{"compound": "trigonal tin nickel fluoride (Sn2NiF6)", "space_group": "No. 147", "method": "BEEF-vdW", "calculated band gap [eV]": 1.60}
{"compound": "monoclinic Y2La2ON3", "space_group": "No. 6", "method": "PBEsol+SOC", "calculated band gap [eV]": 0.00}
{"compound": "Ba2Mg2SiGe", "space_group": "Pmc21", "method": "HSE", "calculated band gap [eV]": 0.40}
{"compound": "PdCuZn2", "space_group": "Fm-3m", "system": "on the lattice of PdCuAl2", "method": "HSE", "calculated band gap [eV]": 0.00}
{"compound": "cubic lithium calcium iridium hydride (LiCaIrH6)", "space_group": "No. 216", "method": "DSH", "remark": "doubtful: the k-points may have missed a band edge, or a crossing of bands", "calculated band gap [eV]": 5.98}
{"compound": "monoclinic LaYLuF3Br6", "space_group": "No. 8", "method": "HSE06+D3(BJ)", "calculated band gap [eV]": 4.74}
{"compound": "MgMn2O8", "space_group": "P-3m1", "method": "optB88-vdW", "calculated band gap [eV]": 1.46}
{"compound": "tetragonal intermetallic Ti2Ag", "space_group": "No. 139", "system": "+1% [100] uniaxial strain", "method": "HSE", "calculated band gap [eV]": 0.00}